- Sr6Co3FeO12 [C2]: r2SCAN+U and PBEsol+U strongest infrared line 265 cm-1, strongest infrared line's intensity 2270 km/mol, total infrared intensity 14368 km/mol, highest polar longitudinal frequency 638 cm-1
- monoclinic HfVO4 [P2/c]: r2SCAN+U rms displacement at 298 K (Hf, a) 0.057 Å, rms displacement at 298 K (Hf, b) 0.054 Å, rms displacement at 298 K (Hf, c) 0.054 Å, rms displacement at 298 K (V, a) 0.053 Å, rms displacement at 298 K (V, b) 0.057 Å, rms displacement at 298 K (V, c) 0.059 Å
- hexagonal tungsten trioxide [P6/mmm]: HSE06 with spin–orbit coupling undoped Seebeck coefficient with scattering by density of states (900 K) -960 μV/K
- monoclinic Sr2InTaO6 [C2/m], holes: r2SCAN with spin–orbit coupling Seebeck coefficient at 300 K (doping 1e+18 per cm³) 751 μV/K, Seebeck coefficient at 300 K (doping 1e+19 per cm³) 553 μV/K, Seebeck coefficient at 300 K (doping 1e+20 per cm³) 356 μV/K, Seebeck coefficient at 300 K (doping 1e+21 per cm³) 171 μV/K